excess Rh atom in BPSG with B:P:Si = 3:2:14, charge -1, mean over cells' lowest sites; r2SCAN (remark: this method missed its lab check; the glass is a bond-switching model); distance from Rh to its nearest atom: 2.04 Å
single interstitial Rh atom in a-La2O3, charge +1, mean over cells' lowest sites; r2SCAN (remark: this method missed its lab check; a learned potential made the glass); distance from Rh to its nearest atom: 2.06 Å